First-principles data

DFT (r2SCAN) gives Zr2Pd2In [P4/mbm] a Pd d-band centre (occupied states only) of -3.97 eV.
DFT (r2SCAN) gives MgPdAl [Pnma] a Pd d-band centre (occupied states only) of -3.84 eV.